r2SCAN+rVV10 predicts that a t-HfO2 (101) slab in vacuum (P42/nmc, 6 cation layers) (Miller indices referred to a 3.6 × 3.6 × 5.2 Å cell, clean surfaces, 1 Be substituting for Hf and 1 O vacancy per 45 Å² cell, dopants in the central layers) (remark: not checked against measurements; the doped film is only metastable) has a solution energy (taking up wurtzite BeO and giving off monoclinic HfO2) of 3.113 eV per Be and a magnitude of the doping-induced change in the vacuum-level step of 0.39 eV.